{"compound": "cubic LuH2", "system": "point defect Ta_Lu, 1 in 8", "method": "PET-OMAD-S (machine-learned potential)", "substitution energy [eV]": 1.40}